Task: estimate the r2SCAN on HSE06 geometries result for the Mn<sub>Si</sub> defect in 4H-carborundum (P6<sub>3</sub>mc) (4H polytype, charge -1, spin 2, on the quasi-cubic site of Si, about Cs symmetry, nucleus: Si with 4 C at 1.85 to 1.90 Å, 3.12 Å from the atom with the most spin, mean of 2 alike).
Answer: net spin on the atom (in its Voronoi cell) 0.021 electrons

Q: What does r²SCAN give for an O atom (bonded to 1 In, 1 Ga and 1 Zn; 2.70 Å from the defect) at interstitial H (charge -1; as H on metal; nearest metals Zn at 1.7 Å, Zn at 1.7 Å, Zn at 2.4 Å, Zn at 3.1 Å and In at 3.1 Å) in amorphous In-Ga-Zn-O (In:Ga:Zn = 1:3:2) (remark: not checked against measurements; a learned potential made the glass; usually not the lowest form at this charge; without the cell's charged background, about 0.2 eV higher per unit of positive charge; with the core hole its sign may differ)?
A: The initial-state O 1s binding-energy shift (relative to its element's mean in the defect-free film) is -0.07 eV and the initial-state O 1s binding-energy shift (relative to the same atom without the defect) is -0.13 eV.

Q: What does r²SCAN give for an O atom (bonded to 1 In, 1 Ga and 2 Zn; 3.14 Å from the defect) at an O vacancy holding two H (charge +2; as one H on metal and a hydroxyl; the missing O was bonded to 1 In, 1 Ga and 2 Zn; nearest metals Ga at 1.8 Å, Zn at 2.1 Å, In at 2.3 Å, Zn at 2.5 Å and Zn at 3.3 Å) in amorphous InGaZnO4 (cooled at 270 K/ps) (remark: not checked against measurements; a learned potential made the glass; without the cell's charged background, about 0.2 eV higher per unit of positive charge; with the core hole its sign may differ)?
A: The initial-state O 1s binding-energy shift (relative to its element's mean in the defect-free film) is 0.48 eV and the initial-state O 1s binding-energy shift (relative to the same atom without the defect) is 0.14 eV.

Q: What does rev-vdW-DF2//r2SCAN+rVV10 give for acetic acid adsorbed on fluorinated bixbyite In2O3(111), with 3.4 bridging F per nm² (coverage 0.56 per nm², intact) (remark: not checked against measurements)?
A: The adsorption energy (negative if bound) is -1.36 eV.

Task: estimate the ωB97M-V//ωB97X-D3(BJ) result for the gas-phase abstraction Rh(acac)(cod) + OH → Rh(cyclo[CH2CH2CHCHCH2CHCHCH])(acac) + H2O (acac: acetylacetonate, cod: 1,5-cyclooctadiene) (remark: this method missed its lab check on activation energies).
Answer: activation enthalpy at 298 K (from separated reactants, doublet path) -31.6 kJ/mol

Task: estimate the r2SCAN-D4//ωB97X-D3(BJ) result for gaseous FeI3 (name: iron triiodide) (remark: not checked against measurements; probably a little low, as the bonds to iodine come out too short).
Answer: vertical electron affinity 3.43 eV and anion vertical detachment energy 3.68 eV

Q: What does r²SCAN give for a pair of substitutional copper (replacing iridium) and interstitial carbon atoms in iridium (Fm-3m) (108-site supercell, 3.36 Å apart, sharing 3 host neighbours, C beside 6 Ir)?
A: The shortest C-Ir distance is 2.02 Å.

Task: estimate the r²SCAN result for an O atom (bonded to 2 In and 1 Ga; 2.57 Å from the defect) at an O vacancy holding two H (charge 0; as two H on metals; the missing O was bonded to 1 In, 2 Ga and 1 Zn; nearest metals Ga at 1.8 Å, Ga at 2.1 Å, In at 2.1 Å, Zn at 2.6 Å and Zn at 3.6 Å) in amorphous In-Ga-Zn-O (In:Ga:Zn = 1:2:1) (remark: not checked against measurements; a learned potential made the glass; with the core hole its sign may differ).
Answer: initial-state O 1s binding-energy shift (relative to its element's mean in the defect-free film) -0.38 eV and initial-state O 1s binding-energy shift (relative to the same atom without the defect) 0.21 eV

Task: estimate the HSE06 + transition-state theory with a kT/h prefactor result for near-interface N vacancy in Si<sub>3</sub>N<sub>4</sub>/Si(001) (2.1 Å into the amorphous Si3N4 from interface 1, total charge +2, reaction: H in the N vacancy → the vacancy + H on a nearby anion) (remark: one path at one site in one model; more than one step, with one saddle converged; not checked against measurements).
Answer: log10 of the zero-point-corrected forward rate per second (at 125 °C) -8.4 and log10 of the zero-point-corrected forward rate per second (at 400 °C) 0.5

Q: What does TASK give for an O vacancy near the interface of amorphous SiO2 on amorphous InGaZnO4 (0.3 Å into the amorphous SiO2 from interface 1) (remark: one site in one model; a metastable level in HSE06; a nearby site is lower; a lower state of another sort isn't counted; the same calculation in HSE06 missed its lab check)?
A: The transition level above valence band of amorphous InGaZnO4 (+2/+1) is 2.24 eV.

Task: estimate the r2SCAN+rVV10 with PBEsol's Born charges and ε∞ result for rutile-phase TiO<sub>2</sub> containing 2 P in place of Ti and 2 N in place of O per 8 formula units (lowest arrangement found, stress-free, space group C2, the ideal rutile cell's axes a ≤ b, single domain at 0 K and fixed strain) (remark: this method missed its lab check; the rutile cell is partly reconstructed; the cell is polar, so this may be a frozen ferroelectric's response; undoped rutile TiO2 comes out much too soft).
Answer: permittivity between fields of ±1 MV/cm (along c) 50.4, polarization induced by 1 MV/cm (along c) 4.37 μC/cm² and energy density stored at 1 MV/cm (along c) 2.17 J/cm³

Task: estimate the rev-vdW-DF2 result for the band of the C-C stretch of CH bonded to two C and Ru (mixed with the bend of CH bonded to two C and Ru; the lower in wavenumber of 2 such; 2 modes per cell) at the reacting site after the step O-H* + Ru(EtCp)(dmpd) → O-Ru(EtCp)* + Hdmpd (dmpd = 2,4-dimethylpentadienyl) on (101) surface of α-cristobalite SiO<sub>2</sub> with 4.9 Q³ silanols/nm² (1.6 nm² cell) (remark: such values missed their lab check in r2SCAN+rVV10; the product may have lower forms).
Answer: harmonic wavenumber (intensity-weighted mean) 1353 cm-1

Task: estimate the r2SCAN+rVV10 result for the etch step (*N)HfF3 + HF(g) → *NH + HfF4(g) (HF breaking the last Hf-N back bond; once the site has reacted with 2 HF; Hf in place of the reacting Si atom; the site also has a dative bond to *NH2) on β-Si<sub>3</sub>N<sub>4</sub>(0001) surface with 6.0 NH<sub>2</sub> groups and 6.0 NH groups per nm² (1.50 nm² cell) (remark: not checked against measurements).
Answer: reaction energy (from the separated reactants to the separated products) 0.54 eV

Task: estimate the rev-vdW-DF2 result for Pd(111) with adsorbed ZrCl<sub>4</sub> and no other surface species or termination layer (coverage 0.95 per nm², intact).
Answer: shortest bond from adsorbate Zr to surface Pd 2.80 Å

Task: estimate the r2SCAN+rVV10 result for a 6-atom Cu cluster on bare distorted cubic TaN(100) (unreacted with the surface) (remark: this method missed its lab check; the slab's magnetism may be an artefact; a soft, vacancy-free slab, unlike the real crystal; the flat form isn't level).
Answer: energy of the heaped or upright form less the flat-lying form -0.11 eV

Task: estimate the r²SCAN result for an O atom (bonded to 1 In and 2 Zn; 2.78 Å from the defect) at an O vacancy holding one H (charge -1; as H on metal; the missing O was bonded to 2 In and 2 Zn; nearest metals Zn at 1.9 Å, In at 2.1 Å, In at 2.1 Å, Zn at 2.5 Å and In at 3.2 Å) in amorphous In-Ga-Zn-O (In:Ga:Zn = 5:1:6) (remark: such values missed their lab check; a learned potential made the glass; it may ionize in a larger cell; metals trap two of the electrons, and in HSE06 such forms are almost never as stable as charge +1).
Answer: quadrupole coupling C_Q of ¹⁷O 3.51 MHz and field-gradient asymmetry η 0.67

Q: What does scalar-relativistic PBE0 give for a pair of neutral O and Ga atoms in vacuum (lowest electronic state found, relative to the separate atoms) (remark: not checked against measurements)?
A: The interaction energy (0.125 Å apart) is 11728.5 eV, the interaction energy (0.15 Å apart) is 8435.6 eV, the interaction energy (0.2 Å apart) is 4790.1 eV, the interaction energy (0.25 Å apart) is 3011.5 eV, the interaction energy (0.3 Å apart) is 2039.1 eV and the interaction energy (0.35 Å apart) is 1389.6 eV.

Task: estimate the r²SCAN result for F on O's site next to a vacancy of O in wurtzite BeO (P63mc) (charge +1) (remark: such values missed their lab check).
Answer: initial-state O 1s binding-energy shift from the perfect crystal (mean over 4 atoms 2.3 Å from the defect's centre) 0.80 eV, initial-state O 1s binding-energy shift from the perfect crystal (one atom 3.3 Å from the defect's centre) 0.70 eV, initial-state O 1s binding-energy shift from the perfect crystal (one atom 3.4 Å from the defect's centre) 0.78 eV and initial-state O 1s binding-energy shift from the perfect crystal (mean over 2 atoms 3.8 Å from the defect's centre) 0.69 eV

Q: What does r2SCAN on PBEsol geometries give for hydrogen atoms inserted at random interstitial positions in copper (Fm-3m) (12.0 per 100 lattice sites)?
A: The density of states at the Fermi level is 0.24 states/(eV atom).

Q: What does HSE06 on r2SCAN+rVV10 geometries give for HfO<sub>2</sub> with the monoclinic P21/c structure, Y acceptors on 18.8% of the cation sublattice, O-site vacancies (4.69%) providing charge compensation (stress-free, one quasi-random Hf26Y6O61 cell) (remark: not checked against measurements; the polar phase is strongly distorted)?
A: The highest filled level relative to the polar Pca21 phase's (aligned at the anions) is -0.05 eV and the lowest empty level relative to the polar Pca21 phase's (aligned at the anions) is -0.20 eV.

Task: estimate the rev-vdW-DF2 result for CH<sub>4</sub>* dissociation to CH<sub>3</sub>* + H* over Si-terminated HfSi(210) (lattice constants b < c < a) (remark: not checked against measurements).
Answer: reaction energy (each species adsorbed separately) 0.56 eV

Q: What does r2SCAN+rVV10 give for Ca<sub>3</sub>Zr<sub>2</sub>O<sub>7</sub> in the Ruddlesden-Popper structure ((001) film at +2% biaxial strain, space group Cmc21) (remark: not checked against measurements)?
A: The effective coordination number of Zr is 5.9, the largest displacement of Zr from its ideal site is 0.15 Å and the largest displacement of O from its ideal site is 0.70 Å.

Q: What does detailed balance with unit sticking on optB88-vdW//rev-vdW-DF2 give for HiPr-amd adsorbed on Co/Si-terminated CoSi(100) (HiPr-amd: N,N'-diisopropylacetamidine) (remark: the same calculation in rev-vdW-DF2 missed its lab check on binding energies)?
A: The log10 of the desorption rate constant in s⁻¹ (200 °C) is -0.3, the log10 of the desorption rate constant in s⁻¹ (300 °C) is 3.3 and the log10 of the desorption rate constant in s⁻¹ (400 °C) is 5.8.

Task: estimate the DD-PBE0 on HSE06 geometries result for the Cd<sub>Si</sub> defect in c-elemental silicon (charge +1, spin 3/2, about Td symmetry, nucleus: Cd with 4 Si at 2.58 Å, part of the defect and with the most spin).
Answer: net spin on the atom (in its Voronoi cell) 0.319 electrons